Simulation summary

[r2SCAN meta-GGA] VSe₂H, neutral vanadium vacancy (Vac_{V}) in a sheet, 48-atom cell: height between the outermost atoms = 3.372 Å, mean outward shift of the defect site's first shell of neighbours = 0.122 Å, largest shift of a host atom = 0.122 Å
[BEEF-vdW] ScPo (space group P63/mmc), (11-20) surface, 8.0 Å film (remark: doubtful: it includes the strain energy of another functional's geometry): surface energy = 0.39 J/m²
[HSE06 hybrid DFT] Cu3SbSe4 (space group I-42m), Ru substituting for Sb, 1 in 4: substitution energy = 0.93 eV
[HSE06 hybrid DFT] Bi₄Mg₄CaBa (space group Cmmm): formation energy = -0.63 eV per atom
[vdW-DF2] CuRh₉Mn₂ (space group P4/mmm), neutral rhodium vacancy (V_{Rh}) (site 1 of 4), 48-atom cell, from the pure elements (remark: doubtful: it includes the strain energy of another functional's geometry): formation energy = 0.45 eV
[optB88-vdW] VCo3 (space group Pm-3m), Nb substituting for V, 1 in 8: density of states within about 0.4 eV of the Fermi level = 1.008 states/eV per atom
[r²SCAN+rVV10] BaMnCoP2 (space group I-4m2), (100) surface, 3.8 Å film: work function = 3.85 eV
[vdW-DF-C09] MoNbS₂Se₂ (space group P6̄m2), neutral selenium-on-molybdenum antisite (Se_{Mo}), 24-atom cell, from the pure elements (remark: doubtful: it includes the strain energy of another functional's geometry): formation energy = 4.84 eV
[SevenNet-0+D3(BJ) (machine-learned potential)] AlGa₃P₄ (space group P3m1), neutral gallium-on-phosphorus antisite (Ga_{P}) (site 3 of 8), 48-atom cell, from the pure elements: formation energy = 1.44 eV
[EV93] Zr6VNiO2 (space group Amm2): magnetic moment = 0.13 μB per atom
[MVS] Ag₄Sc (space group I4/m): density of states within about 0.2 eV of the Fermi level = 0.363 states/eV per atom
[DFT (PBEsol)] Co₇Ir₅ (space group Pmm2), neutral cobalt vacancy (V_{Co}) (site 4 of 7), 48-atom cell: density of states within about 0.4 eV of the Fermi level = 1.190 states/eV per atom, spin polarisation near the Fermi level = -9.33 %, net spin moment of the cell = 46.56 μB, largest spin moment on one atom = 1.885 μB
[r²SCAN+rVV10] CoRuTa₂Si₂ (space group R3̄m), (112̄0) surface plane, 3.9 Å film: work function = 4.10 eV
[SCAN] CsKSiH6 (space group F-43m) (remark: doubtful: it includes the strain energy of another functional's geometry): formation energy = -0.26 eV per atom
[DFT-LDA] Sc₃GeN₂ (space group P6₃/mmc), neutral scandium vacancy (V_{Sc}) (3-fold site), 36-atom cell, from the pure elements (remark: doubtful: it includes the strain energy of another functional's geometry): formation energy = 4.66 eV
[r²SCAN+SOC] PtMoHf₂Si₂ (space group Pmc2₁), germanium-for-silicon substitution (Ge_{Si}) (site 1 of 2), 1 in 8: density of states within about 0.4 eV of the Fermi level = 0.562 states/eV per atom
[HSEsol] La₂RbCsO₄ (space group P6̄m2), (112̄0) surface plane, 5.6 Å film: electron affinity = 0.77 eV
[BEEF-vdW] Pt6Ni5P (space group Immm), (001) surface, 11.5 Å film: density of states within about 0.2 eV of the Fermi level = 1.287 states/eV per atom, spin polarisation near the Fermi level = -46.95 %, largest spin moment on one atom = 0.795 μB
[r2SCAN meta-GGA] CaC6 (space group P63/mmc), La substituting for Ca, 1 in 8: density of states within about 0.4 eV of the Fermi level = 0.197 states/eV per atom
[HSE06 hybrid DFT] YPd2Sn (space group Fm-3m), (110) surface, 9.5 Å film: density of states within about 0.2 eV of the Fermi level = 0.493 states/eV per atom
[PET-MAD-S 1.6 (machine-learned potential)] Zn₆Rh₃Ta₂Hf (space group Cmm2): shear modulus (Hill average) = 52.62 GPa, Young's modulus (Hill average) = 139.3 GPa, highest zone-centre vibration of the computed cell = 212.7 cm⁻¹, energy of mixing from TaRhZn2 and HfRhZn2 in the P4mm structure = 12.71 meV/atom, Poisson's ratio (Hill average) = 0.324, longitudinal speed of sound in a polycrystal = 4.207 km/s
[r2SCAN meta-GGA] AuLa₂Sb₄ (space group P4̄m2), tin-for-antimony substitution (Sn_{Sb}) (site 2 of 3), 12.5% Sn (remark: doubtful): density of states within about 0.4 eV of the Fermi level = 0.431 states/eV per atom
[r²SCAN+rVV10] PtSeTe (space group P3m1), iron-for-platinum substitution (Fe_{Pt}) (site 2 of 4), 6.25% Fe: lattice constant a = 3.891 Å, lattice constant c = 20.79 Å, mean distance from the doped site to its 6 nearest neighbours = 2.527 Å, change in volume per atom = -0.177 %
[r2SCAN meta-GGA] Co₃Sc₂Si (space group P6₃/mmc), (101̄0) surface plane, 8.6 Å film: calculated band gap = 0.00 eV
[HSE06 hybrid DFT] LiCNS (space group Pnma), (010) surface plane, 5.4 Å film (remark: doubtful: the cells may differ in a second way, such as a distortion that only some of them made, so their differences needn't come from the stated change): calculated band gap = 5.06 eV
[HSE06 hybrid DFT] VMoIr6 (space group P-6m2), neutral Mo-on-Ir antisite (site 2 of 2), 24-atom cell: density of states within about 0.4 eV of the Fermi level = 0.397 states/eV per atom
[r2SCAN meta-GGA] Zr2Sn (space group P4/nmm), (100) surface, 6.1 Å film: mean distance to the nearest neighbour = 2.926 Å, distance between the film's outermost nuclei = 4.381 Å, shortest distance between two atoms = 2.824 Å
[DFT (PBEsol)] FeGe₅N₆O₃ (space group P1), middle pair (remark: doubtful): calculated widest gap near the Fermi level = 0.471 eV
[MACE-MPA-0 (machine-learned potential)] Rh₈Nb (space group I4/mmm): volume = 14.5 Å³ per atom
[r2SCAN meta-GGA] Sn₃Zr₅S (space group P6₃/mcm), neutral native tin interstitial (Snᵢ), 36-atom cell: largest shift of a host atom = 2.356 Å
[r2SCAN meta-GGA] GaPtBa (space group P4/nmm), (100) surface plane, 11.6 Å film: calculated band gap = 0.00 eV
[DFT (PBEsol)] L12 Ru₃Nb, silver-for-ruthenium substitution (Ag_{Ru}), 1 in 24: density of states within about 0.4 eV of the Fermi level = 1.028 states/eV per atom